Calculations on a B-on-N antisite defect in h-BN [#194] with PBE0 (remark: B_N(+1) may not be converged) yield a donor level (1+/0) above Ev of 0.96 eV.
Calculations on S vacancy in Ag2SnGeS4 [Pmn21] (site 4b at 0.2 0.19 0.59) with r²SCAN with HSE06 band edges (remark: further charges may be stable) yield a transition level (2+/0) above Ev of 0.32 eV and a transition level (2+/0) below Ec of 1.87 eV.
With DD-RSH-CAM, we obtain for Si on As's site in chalcopyrite MgSiAs2 [I-42d] a donor level (1+/0) above Ev of 0.32 eV, a donor level (1+/0) below Ec of 1.61 eV, an acceptor level (0/1−) above Ev of 0.92 eV and an acceptor level (0/1−) below Ec of 1.00 eV.
Calculations on Sc vacancy in SrAuScTe3 [P21/m] with r²SCAN+rVV10 with HSE06 band edges yield an acceptor level (0/1−) above Ev of 0.01 eV, an acceptor level (0/1−) below Ec of 0.68 eV, a double acceptor level (1−/2−) above Ev of 0.04 eV, a double acceptor level (1−/2−) below Ec of 0.65 eV, a triple acceptor level (2−/3−) above Ev of 0.10 eV and a triple acceptor level (2−/3−) below Ec of 0.59 eV.
Calculations on a N–S defect pair (N_O–S_O) in baddeleyite-type HfO2 with PBE0 (remark: N_O–S_O(+7) has rearranged away from the named sites; N_O–S_O(+7) may not be converged; N_O–S_O(+5) may not be converged; a level of N_O–S_O may be missing) yield a transition level (7+/5+) above Ev of 1.39 eV.
Calculations on Mg on Ga's site in CuAu-ordered GaAlAs2 [P-4m2] with DD-RSH-CAM yield an acceptor level (0/1−) above Ev of 0.04 eV and an acceptor level (0/1−) below Ec of 1.97 eV.
Calculations on substitutional N on the Te site in rock-salt SrTe with r²SCAN+rVV10 with HSE06 band edges (remark: further charges may be stable) yield an acceptor level (0/1−) above Ev of 0.92 eV and an acceptor level (0/1−) below Ec of 1.53 eV.
Calculations on substitutional Mg on the Cu site in Cu2TiSe3 (copper titanium selenide) [#12] (site 4i at 0.04 0 0.16) with r²SCAN with HSE06 band edges (remark: further charges may be stable) yield a donor level (1+/0) above Ev of 0.74 eV and a donor level (1+/0) below Ec of 0.10 eV.
Calculations on a Ge–Si defect pair (Ge_La–Si_La) in hexagonal La2O3 [#164] with PBE0 yield a transition level (2+/0) above Ev of 3.39 eV and a transition level (0/2−) above Ev of 4.89 eV.
With HSE06, we obtain for a Te interstitial in BaGeO6Te [#188] a donor level (1+/0) above Ev of 3.06 eV and a donor level (1+/0) below Ec of 1.89 eV.
With HSE06, we obtain for Mo on Ca's site in scheelite-type CaMoO4 [I41/a] a transition level (4+/3+) above Ev of 0.97 eV, a transition level (4+/3+) below Ec of 4.10 eV, a triple donor level (3+/2+) above Ev of 1.90 eV, a triple donor level (3+/2+) below Ec of 3.16 eV, a double donor level (2+/1+) above Ev of 2.62 eV and a double donor level (2+/1+) below Ec of 2.44 eV.
With PBE0, we obtain for an Al–N defect pair (Al_Sc–N_O) in cubic O3Sc2 a transition level (2+/0) above Ev of 2.50 eV and an acceptor level (0/1−) above Ev of 2.84 eV.
Calculations on substitutional Nd on the Cd site in rock-salt CdO with HSE06 (remark: 4f levels left out) yield a donor level (1+/0) above Ev of 0.90 eV and a donor level (1+/0) below Ec of 0.00 eV.
Calculations on substitutional Sb on the Si site in MnAlSi (manganese aluminum silicide) [#107] with r²SCAN with HSE06 band edges (remark: further charges may be stable) yield a donor level (1+/0) above Ev of 1.48 eV and a donor level (1+/0) below Ec of 0.56 eV.
Calculations on substitutional Co on the Al site in Al4As4CdSe [#160] (site 3a at 0 0 0.4) with r²SCAN with HSE06 band edges yield a donor level (1+/0) above Ev of 0.32 eV, a donor level (1+/0) below Ec of 1.92 eV, an acceptor level (0/1−) above Ev of 0.78 eV and an acceptor level (0/1−) below Ec of 1.46 eV.
With r²SCAN with HSE06 band edges, we obtain for Se vacancy in zinc-blende ZnSe [F-43m] (remark: further charges may be stable) a transition level (2+/0) above Ev of 1.36 eV, a transition level (2+/0) below Ec of 1.06 eV, a transition level (0/2−) above Ev of 2.28 eV and a transition level (0/2−) below Ec of 0.13 eV.
With r²SCAN with HSE06 band edges, we obtain for substitutional Ho on the Cu site in ordered CuBSe0.5S1.5 [#5] (remark: further charges may be stable; 4f levels left out) a double donor level (2+/1+) above Ev of 1.49 eV, a double donor level (2+/1+) below Ec of 1.08 eV, a donor level (1+/0) above Ev of 1.55 eV, a donor level (1+/0) below Ec of 1.02 eV, a transition level (0/2−) above Ev of 2.37 eV and a transition level (0/2−) below Ec of 0.20 eV.
With r²SCAN with HSE06 band edges, we obtain for substitutional Mg on the Y site in YAg2GaS4 (yttrium silver gallium sulfide) [#1] (site 1a at 0.38 0.59 0.97) an acceptor level (0/1−) above Ev of 0.50 eV and an acceptor level (0/1−) below Ec of 1.25 eV.
Calculations on a vacancy on the Mg sublattice in ordered Mg0.5Hg0.25Cd0.25S [#121] with r²SCAN with HSE06 band edges (remark: further charges may be stable) yield a transition level (4+/3+) above Ev of 0.10 eV, a transition level (4+/3+) below Ec of 2.48 eV, a triple donor level (3+/2+) above Ev of 0.14 eV, a triple donor level (3+/2+) below Ec of 2.45 eV, a transition level (2+/0) above Ev of 0.95 eV and a transition level (2+/0) below Ec of 1.63 eV.
Calculations on a Co-on-Sc antisite defect in Sm2CoScO6 (samarium cobalt scandium oxide) [#14] with r²SCAN with HSE06 band edges (remark: 4f levels left out) yield an acceptor level (0/1−) above Ev of 2.04 eV, an acceptor level (0/1−) below Ec of 2.26 eV, a double acceptor level (1−/2−) above Ev of 3.60 eV and a double acceptor level (1−/2−) below Ec of 0.70 eV.
Calculations on Ga on Cu's site in CuGa3As2Se2 [P-4m2] with r²SCAN with HSE06 band edges (remark: further charges may be stable) yield a double donor level (2+/1+) above Ev of 0.94 eV, a double donor level (2+/1+) below Ec of 0.03 eV, a donor level (1+/0) above Ev of 0.96 eV and a donor level (1+/0) below Ec of 0.01 eV.
Calculations on substitutional Zr on the La site in Ba4La3F17 (barium lanthanum fluoride) [#1] (site 1a at 0.2 0.89 0.35) with r²SCAN with HSE06 band edges yield a donor level (1+/0) above Ev of 6.38 eV, a donor level (1+/0) below Ec of 1.89 eV, a triple acceptor level (2−/3−) above Ev of 7.81 eV and a triple acceptor level (2−/3−) below Ec of 0.47 eV.
Calculations on substitutional K on the Ba site in As2Ba3O8 [#166] (site 6c at 0 0 0.21) with DD-RSH-CAM (remark: further charges may be stable) yield a donor level (1+/0) above Ev of 1.46 eV, a donor level (1+/0) below Ec of 6.85 eV, an acceptor level (0/1−) above Ev of 2.21 eV and an acceptor level (0/1−) below Ec of 6.11 eV.
With HSE06, we obtain for C on O's site next to interstitial H in monoclinic ZrO2 [P21/c] (remark: C_O–H_i(+7) may not be converged; C_O–H_i(+5) may not be converged) a transition level (7+/5+) above Ev of 2.14 eV and a transition level (7+/5+) below Ec of 3.07 eV.
With DD-RSH-CAM, we obtain for substitutional C on the O site in α-NbO2 (site 16f at 0.01 0.37 0.99) (remark: further charges may be stable; The perfect crystal gains by a distortion that a defect or a carrier set off in another calculation, so it is probably unstable at 0 K, and these numbers are for the undistorted form) an acceptor level (0/1−) above Ev of 0.92 eV, an acceptor level (0/1−) below Ec of 0.60 eV, a double acceptor level (1−/2−) above Ev of 1.03 eV and a double acceptor level (1−/2−) below Ec of 0.49 eV.
Calculations on substitutional Ba on the Rb site in RbYS2 (rubidium yttrium sulfide) [#166] with HSE06 yield a donor level (1+/0) above Ev of 3.20 eV and a donor level (1+/0) below Ec of 0.07 eV.
Calculations on an O–S defect pair (O_C–S_C) in C [#227] with r2SCAN (remark: O_C–S_C(0) has rearranged away from the named sites) yield a donor level (1+/0) above Ev of 1.23 eV.
With r²SCAN with HSE06 band edges, we obtain for substitutional Cl on the O site in barytocalcite Ba0.5Ca0.5CO3 (site 2e at 0.64 0.25 0.51) (remark: further charges may be stable) a donor level (1+/0) above Ev of 3.33 eV, a donor level (1+/0) below Ec of 3.39 eV, an acceptor level (0/1−) above Ev of 3.58 eV and an acceptor level (0/1−) below Ec of 3.14 eV.
Calculations on Li on Zn's site in Zn2TeSe [Cm] (site 2a at 0.75 0 0.22) with DD-RSH-CAM yield an acceptor level (0/1−) above Ev of 0.05 eV and an acceptor level (0/1−) below Ec of 2.54 eV.
Calculations on substitutional Ge on the Si site in beta-N4Si3 with HSE06 yield a transition level (0/2−) above Ev of 4.73 eV and a transition level (0/2−) below Ec of 1.04 eV.
With DD-RSH-CAM, we obtain for F on Se's site in Cd4Te2SeS [I-42m] (remark: further charges may be stable) a transition level (1+/1−) above Ev of 1.67 eV and a transition level (1+/1−) below Ec of 0.09 eV.
With HSE06, we obtain for N on Se's site in ThOSe [P4/nmm] a donor level (1+/0) above Ev of 0.38 eV, a donor level (1+/0) below Ec of 1.23 eV, an acceptor level (0/1−) above Ev of 0.55 eV and an acceptor level (0/1−) below Ec of 1.06 eV.